Computed values

According to PBEsol, wurtzite-type GaN with indium substituted on 8.33% of the cation sites ((0001)-oriented film at 0% epitaxial strain, biaxial, one Ga₄₄In₄N₄₈ special quasirandom structure, uniform switching through the hexagonal layered (h-BN-type) phase) (remark: not checked against measurements) has a ferroelectric switching energy barrier of 542.1 meV per formula unit, a total energy change on polarization reversal with the dopant configuration frozen of 0.0 meV per formula unit and a c-axis spontaneous polarization, half the polarization change on switching of 131.1 μC/cm².
At the rev-vdW-DF2//r2SCAN+rVV10 level, the reaction O-H* + InMe2(dmp) → O-InMe(dmp)* + CH4 (first ligand exchange; dmp = 3-dimethylaminopropyl) on hydroxylated (0001) surface of wurtzite-type ZnO, bearing 5.6 bridging OH groups per square nanometre (1.08 nm² simulation cell) (remark: r2SCAN+rVV10 missed its lab check on barriers; the polar slab has an unscreened field) shows a barrier height with respect to an intermediate of 0.95 eV, a relative energy of the transition state (zero = separated reactants) of -0.59 eV and a reverse reaction barrier relative to the adsorbed product state of 1.08 eV.
At the HSE06 level, Si(Al) in sapphire (Al₂O₃) (total magnetic moment 1 μB for q = -2 and 0 μB for q = -3) shows an ε(2-/3-) − Ev of 7.85 eV and an Ec − ε(2-/3-) of 0.27 eV.
At the rev-vdW-DF2 level, C₂H₂* → CHC* + H* on Si-terminated HfSi(210) (b < c < a) (remark: this method missed its lab check; the barrier may be too low, as DFT didn't follow the whole path) shows a reaction barrier measured from the adsorbed reactant of 1.28 eV and a TS energy vs. gas-phase reactant of -1.13 eV.
According to HSE06 ΔSCF, an O atom (bonded to 2 Si at 1.60 to 1.64 Å with an angle of 156°; 2.4 Å from the defect's centre; 1.5 Å into the amorphous SiO2 from the interface at the N face (000-1) of GaN) at interstitial H (charge +1; 0.1 Å into the amorphous SiO2 from the interface at the N face (000-1) of GaN) in a stack of SiO₂/GaN stack with interfaces on the polar GaN faces (remark: atoms' shifts narrowly missed their lab check; one small model of the interface) has an EB − ⟨EB⟩ for O 1s (average taken inside the amorphous SiO₂ without the defect) of 1.06 eV.
According to PBEsol ΔSCF on r2SCAN+rVV10 geometries, a C atom (bonded to H, O and 2 C; one of 4 alike) of intact adsorbed Ti(OiPr)4 on bare Mo(110) (coverage 0.65 per nm²) (remark: its lab check passed, but had no case like this) has a binding energy of the C 1s photoemission line (zero at the Fermi level, calibrated using one measured line) of 286.66 eV.
According to binary-encounter-Bethe (BEB) theory on G0W0 levels//ωB97X-D3(BJ), gaseous CuI2 (name: copper diiodide) (remark: not checked against measurements) has a peak value of the total electron ionisation cross-section Q_ion of 13.6 Å² and an electron impact energy at maximum σ_ion of 64 eV.
At the LAK on r2SCAN geometries level, an O atom (bonded to 1 Ga and 3 Zn; 2.86 Å from the defect) at an O vacancy holding one H (charge -1; as H on metal; the missing O was bonded to 4 Zn; nearest metals Zn at 1.6 Å, Zn at 1.8 Å, Zn at 1.8 Å, Zn at 2.3 Å and Zn at 3.1 Å) in a-InGaZnO (In:Ga:Zn = 1:3:6) (remark: such values missed their lab check; a learned potential made the glass; metals trap two of the electrons, and in HSE06 such forms are almost never as stable as charge +1) shows an oxygen-17 quadrupolar coupling C_Q of 2.52 MHz.
According to HSE06 at r2SCAN's lattice, the (O(As) + As(Ga)) complex in ZB GaAs (charge +1, C3v symmetry, local vibrational mode: the only one, 2-fold degenerate) has a vibrational wavenumber in the harmonic approximation using a cell with 64 sites and a single k point of 423 cm-1.
At the ωB97M-V with measured sublimation enthalpies level, the reaction W((CH3)3CN)2(N(CH3)2)2(g) + 2 Zn(C2H5)2(g) → W(s) + 2 Zn(g) + 2 CH3C(CH2)CH3(g) + 4 C2H4(g) + 4 HCN(g) + 7 H2(g) (remark: this method missed its lab check) shows a ΔHr at 298 K of 11.00 eV.
At the TASK on r2SCAN geometries level, BAs (F-43m) with C on 6.25% of the As sites (2.3×10²¹ cm⁻³) (periodic array of neutral dopants, at the undoped r2SCAN lattice, no spin-orbit coupling) (remark: not checked against measurements) shows a zone-folding-corrected Fermi velocity ratio vF(doped)/vF(undoped band) of 0.98, a spectral weight of the unfolded band at the Fermi surface of 95 %, a C-projected weight of the band at EF of 2.9 % and a contribution of the replaced host atom to the band at the Fermi surface before doping of 3.6 %.
At the r²SCAN level, a Ga atom (bonded to 4 O; 3.55 Å from the defect) at an O vacancy (charge +2; the missing O was bonded to 1 In and 2 Ga; nearest metals Ga at 1.9 Å, Ga at 2.3 Å, In at 2.5 Å, In at 3.0 Å and Ga at 3.2 Å) in a-InGaZnO (In:Ga:Zn = 2:3:1) (remark: not checked against measurements; a learned potential made the glass; without the cell's charged background, about 0.2 eV higher per unit of positive charge; with the core hole its sign may differ) shows an initial-state ΔBE(Ga 1s) vs. the Ga mean in the defect-free film of 0.07 eV and a defect-induced initial-state shift in the Ga 1s binding energy of the same atom of 0.17 eV.
At the HSE06 on r2SCAN geometries level, an In atom (bonded to 5 O; 2.38 Å from the defect) at an O vacancy (charge +2; the missing O was bonded to 4 In and 1 Zn; nearest metals In at 2.3 Å, In at 2.3 Å, Zn at 2.4 Å, In at 2.4 Å and In at 2.5 Å) in indium zinc oxide (amorphous, 2 In per 1 Zn) (remark: such values missed their lab check, which had only other elements; a learned potential made the glass) shows a ¹¹⁵In nuclear quadrupole coupling constant (C_Q) of 218 MHz.
According to transition-state theory on HSE06-D3(BJ) on r2SCAN+rVV10 geometries, one P atom on free-standing monolayer 1H-WS2 with two S vacancies, one in each face and as close as they can be (remark: not checked against measurements; bonds of the sheet break open; only between two bound sites, not for getting free; leaving the opening costs more; rough, by a factor of ten or more; no tunnelling) has a log₁₀ of the rate in s⁻¹ of crossing the membrane's permeation barrier from the landing site (T = 25 °C) of -27.2 and a log₁₀ of the rate in s⁻¹ of crossing the membrane's permeation barrier from the landing site (T = 400 °C) of -4.9.
According to PBEsol at r2SCAN's lattice, the (Hᵢ + Ga(Al)) complex in wurtzite AlN in P6₃mc, hexagonal (charge -1, Cs symmetry, local vibrational mode: the 3rd highest of 3) has a harmonic frequency ω of 1332 cm-1.
At the HSE06-D3(BJ)//r2SCAN+rVV10 level, the ligand transfer F* + HI → I* + HF, which hands I to a top Sc atom (originally bonded to 5 F) on 5-fold site on the ScF₃(100) surface (in-plane supercell area: 1.62 nm2) (remark: not checked against measurements) shows an energy change of reaction, separated reactants to products after desorption of -0.10 eV, a reaction energy from the separated reactants to the adsorbed products, before desorption of -0.32 eV and a desorption energy of the product molecule of 0.21 eV.